DFT results

At the r2SCAN level, a random substitutional alloy of AgIn$_{0.233}$Al$_{0.767}$O$_{2}$ [R$\bar{3}$m] shows a mean atomic volume of 12 Å^3/atom.
According to r²SCAN+rVV10, the (011) facet of Hg$_{3}$Te$_{2}$Se [Imm2] (Te termination above Hg) has a WF of 4.1 eV.